orthorhombic ZnCuNi in Imm2; phonons alone in PBEsol, at 300 K; electron mean free path at 300 K: 21.6 nm
MgNiN in P-6m2; a learned potential, quasi-harmonic to first order, on a structure that the potential relaxed and DFT didn't; mean linear thermal expansivity at 300 K calculated with a machine-learned force field (MLFF): 5.6 ppm/°C; average linear CTE (300–1000 K, MLIP): 7.4 ppm/°C; Grüneisen γ (300 K, ML potential): 0.68; constant-volume temperature derivative of pressure at 300 K from a machine-learned force field: 1.60 MPa/K; axial thermal expansivity along a at T = 300 K using a machine-learned force field: 7.9 ppm/°C; coefficient of thermal expansion in the b direction at 300 K calculated with a machine learning interatomic potential: 7.9 ppm/°C
zinc-blende BeSe in F-43m; r2SCAN+rVV10; formation enthalpy: -0.94 eV per atom
ABW-type AlRbSiO₄; r²SCAN; hydrostatic piezoelectric coefficient d_h: 1.1 pC/N; lowest principal piezoelectric d coefficient (E ∥ polar axis): -2.8 pC/N; largest shear piezoelectric strain constant: 10.9 pC/N
orthorhombic Ta₂NiTe₅ in Cmcm; r2SCAN+rVV10; density: 8.18 g/cc; formation energy with respect to competing phases: -2 meV per atom; E_coh per atom: 4.67 eV per atom; total density of states (TDOS) at E_F: 0.22 per eV per atom
tetragonal Zn₁₂Y in I4/mmm; r2SCAN+rVV10, from the Fermi surface; mean plasma frequency: 5.89 eV
triclinic Mo₃MgSeS₃ in P1; r²SCAN; total magnetic moment per atom: 0.00 μ_B/atom
trigonal CdAgLaP₂ in P3m1; r²SCAN; density: 6.21 g/cc; formation energy with respect to competing phases: -22 meV per atom; E_coh per atom: 3.77 eV per atom